DFT results

## an O vacancy near the interface of HfO2 on GaAs(110), 0.8 Å into the amorphous HfO2 from interface 1, the upper (110) face of GaAs against HfO2, at a site bonded to 1 Ga + 2 Hf
HSE06 results
remark: one site in one model; one charge is only metastable; a lower structure may be missing; this method missed its lab check
transition level above valence band of GaAs (+2/+1): -0.16 eV
transition level below conduction band of GaAs (+2/+1): 1.41 eV
transition level above valence band of amorphous HfO2 (+2/+1): 3.32 eV
transition level below conduction band of amorphous HfO2 (+2/+1): 2.24 eV
transition level above valence band of GaAs (+2/0): -0.22 eV
transition level below conduction band of GaAs (+2/0): 1.47 eV

## amorphous Ru46W28N26 with one added Zn atom, relaxed from the largest voids, mean over sites
r²SCAN results
remark: a learned potential made the glass
Bader charge of Zn (at rest): 0.42 e
Bader volume of Zn (at rest): 11.7 Å³
magnetic moment of Zn (at rest): 0 μB
distance from Zn to its nearest atom (at rest): 2.14 Å

## sapphire (Al2O3), Mg_Al–C_Al pair, charge +2, spin 1, about C1 symmetry, nucleus: Al with 6 O at 1.79 to 2.01 Å, 3.3 Å from the atom with the most spin
r²SCAN on HSE06 geometries results
remark: the isotropic part lacks core polarization
isotropic ²⁷Al hyperfine coupling a: -12.4 MHz
axial ²⁷Al hyperfine coupling b (A∥ = a + 2b): 0.51 MHz

## AlN(0001) with 75% F coverage relative to the top-layer Al sites, C atom (bonded to 3 H and C; C-C 1.55 Å) of intact adsorbed ZnEt2, coverage 1.00 per nm²
r²SCAN+rVV10 results
remark: the slab has an unscreened polarization field; at best metastable, as a reacted form is lower; a bond of the surface opens
shortest bond length C-H: 1.09 Å
longest bond length C-H: 1.11 Å
height above the adsorbate-free surface's top heavy atom: 0.5 Å

## cubic In2O3, Zn_In–N_O pair, charge +3, spin 1/2, on the In site with 6 O at a mean 2.19 Å, about C1 symmetry, nucleus: In with 5 O at 2.07 to 2.17 Å, 3.69 Å from the atom with the most spin
DD-PBE0 on HSE06 geometries results
remark: the isotropic part lacks core polarization
isotropic ¹¹⁵In hyperfine coupling a: -6.22 MHz
axial ¹¹⁵In hyperfine coupling b (A∥ = a + 2b): 0.43 MHz

## fluorinated monoclinic HfO2(001) with 7.6 bridging F per nm², recoil ejection of Hf from the surface, kick 25° from the outward normal at a random open azimuth to the Hf atom, which has 4 Hf-O and 2 Hf-F bonds to the surface and lies 1.13 Å below the highest atom, 1.06 nm² cell at 0 K
r²SCAN molecular dynamics results
remark: not checked against measurements; may be off, as the trajectory didn't conserve energy well
outward kinetic energy left to the Hf2F2O3 once it has escaped (estimated after a recoil of 30.67 eV): 0.48 eV

## amorphous mixed oxide of indium, gallium and zinc in the atomic proportions 2:1:3, O atom (bonded to 4 Zn at 1.98 to 2.10 Å), defect-free, quenched sample 4
r²SCAN with semicore states results
remark: such values missed their lab check; a learned potential made the glass
quadrupole coupling C_Q of ¹⁷O: -3.27 MHz

## amorphous Ga-Zn-O with Ga:Zn = 1:5, Zn atom (bonded to 4 O; 2.92 Å from the defect) at an O vacancy (charge 0; the missing O was bonded to 4 Zn; nearest metals Zn at 1.5 Å, Zn at 1.7 Å, Zn at 2.4 Å, Zn at 2.9 Å and Zn at 3.0 Å)
HSE06 on r²SCAN geometries results
remark: such values missed their lab check; a learned potential made the glass; includes a lasting rearrangement of the glass; the sign means little, as η is near 1
quadrupole coupling C_Q of ⁶⁷Zn: -46.3 MHz

## bond cleavage in adsorbed SiICH3 yielding SiCH3* + I* on the Mo/Si termination of tetragonal MoSi2(110)
harmonic transition-state theory on RPBE//rev-vdW-DF2 results
remark: the saddle has no imaginary mode on a rigid slab
log10 of the forward rate constant in s⁻¹ (200 °C): 12.2
log10 of the forward rate constant in s⁻¹ (300 °C): 12.3
log10 of the forward rate constant in s⁻¹ (400 °C): 12.3
log10 of the backward rate constant in s⁻¹ (300 °C, per site at unit coverages): 6.6

## gaseous ZnC7H14O in the saturated vapor over solid Zn4(C5H9O)4(Et)4 (C5H9O has SMILES [O-]CC1CCC1), molecular crystal, space group I41/a, 2 formula units per primitive cell
PBE0-D4//rev-vdW-DF2 results
remark: the same calculation in rev-vdW-DF2 missed its lab check on differences between like compounds; melting and decomposition are ignored; this method overstates metal-organics' vapor pressures, on average over tenfold
mole fraction (at the temperature where the vapor pressure is 1 Torr): 4e-05

## GaAs (F-43m), interstitial O at the Ga core of the Frank partial of vacancy type, Burgers vector 1/3⟨111⟩, line along ⟨110⟩, fault plane (111), lowest core structure found, one defect per 16.0 Å of line
HSE06 on r²SCAN geometries results
remark: the same calculation in r2SCAN missed its lab check in Si
binding energy to the dislocation (positive if they attract, Fermi level 0.1 eV above the valence band): 1.40 eV
binding energy to the dislocation (positive if they attract, Fermi level 1.22 eV above the valence band): 1.98 eV

## amorphous In2O3 with an amorphous HfO2 overlayer, In atom (bonded to 6 O at 2.09 to 2.21 Å; 3.2 Å from the defect's centre; 2.2 Å into the amorphous In2O3 from the interface) at an In vacancy with added 3 H (charge +2; 3.5 Å into the amorphous In2O3 from the interface) in a stack
r²SCAN ΔSCF on HSE06 geometries results
remark: atoms' shifts narrowly missed their lab check; one small model of the interface; includes a wider rearrangement of the stack
core-level In 3d binding-energy shift (relative to the same atom without the defect): 0.38 eV

## GaN, F_i–P_N pair, net spin 0 μB at charge +3 and 1 μB at charge +2, in a metastable form at charge +2
r²SCAN + one-dimensional multiphonon theory with HSE06 coupling results
remark: it has rearranged away from the named sites; one charge is never the lowest (negative U); from an extrapolated curve; near or past the s-wave limit, so it only shows fast capture; such values missed their lab check badly, and real capture can be far faster
direct multiphonon capture cross-section at 300 K (electron capture at charge +3): 1.8e-12 cm²

## MgO, Pd_Mg center, net spin 1 μB at charge +1 and 2 μB at charge 0
HISS results
mass-weighted displacement ΔQ between the charge states (+1/0): 1.47 amu^½ Å
largest displacement of an atom between the charge states (+1/0): 0.16 Å

## clean monoclinic ZrO2(-111), ordered monolayer of the thiol C7H8S (R-SH → RS* + H*, R = benzyl, H* on a surface anion), 4.51 molecules per nm², 2 per cell
rev-vdW-DF2 results
remark: this kind of calculation missed its lab check; such changes were mostly too negative; protons moved, so the layer isn't quite the equation's product
change in work function on coating (the step in the vacuum level, with no band bending): -1.27 eV

## clean β-Si3N4(0001) slab, W atom (bonded to 4 N, and to 3 N of the surface) of intact adsorbed W(NtBu)2(NMe2)2, coverage 0.67 per nm²
r²SCAN ΔSCF on r²SCAN+rVV10 geometries results
remark: not checked against measurements; the surface is metastable, as it has a lower form; partly dissociated, with a bond stretched by over 18%; less sure for a transition metal in a compound
initial-state part of the W 4f7/2 shift (relative to W bonded to 4 N in gaseous W(NtBu)2(NMe2)2): 3.44 eV